r²SCAN gives lutetium nickel antimonide (Lu₂NiSb₂) (R3m) an average volume per atom of 23 Å3/atom.